We ran r2SCAN+rVV10 on F2O2W (space group Pmc2_1) and found that its density is 4.39 g/cm³, its energy above competing phases is 60 meV/atom and its cohesive energy is 5.75 eV/atom. When GaO4Ru (space group Cmmm) is calculated with r2SCAN meta-GGA, the density is 6.24 g/cm³, the energy above competing phases is 22 meV/atom, the cohesive energy is 4.87 eV/atom and the states at Fermi level is 0.11 per eV per atom. When BaAg2S2 (space group P-3m1) is calculated with r2SCAN meta-GGA, the density is 5.75 g/cm³, the energy above competing phases is 19 meV/atom and the cohesive energy is 3.79 eV/atom. We ran r2SCAN meta-GGA on CTeY2 (space group P6_3/mmc) and found that its density is 5.86 g/cm³, its energy above competing phases is -33 meV/atom, its cohesive energy is 5.63 eV/atom and its states at Fermi level is 0.09 per eV per atom.